DFT results

HSE06 run on AgBi₂PO₆ in P2/m finished: E_f = -0.37 eV/atom
PBEsol run on MgCdAl₄O₈ in F4̄3m finished: E_f = -2.80 eV/atom
mBEEF run on Cu2VS4 in P-42m (remark: doubtful: it includes the strain energy of another functional's geometry) finished: E_f = -0.52 eV/atom
r²SCAN run on MgZr₂Ti in P4/mmm finished: E_f = -0.01 eV/atom